PET-OMat-S (machine-learned potential) run on In3Al2BN6 (space group P31m) (remark: without LO-TO splitting) finished: ω_max(Γ) = 898 cm^-1
PBE run on Mg2CdZnSe4 (space group Pm) finished: directional harmonic mean hole mass ⟨1/m_h*⟩⁻¹ = 0.384 mₑ, G_VRH = 17.24 GPa, Hill Young's modulus E_H = 46.09 GPa
PBEsol run on PdPtNb6 (space group P4/mmm), biaxially strained by +1% in the (110) plane finished: calculated bandgap energy = 0.00 eV
MACE-MPA-0 (machine-learned potential) run on Zr3Si3N8 (space group R3) (remark: without LO-TO splitting) finished: ω_max(Γ) = 696 cm^-1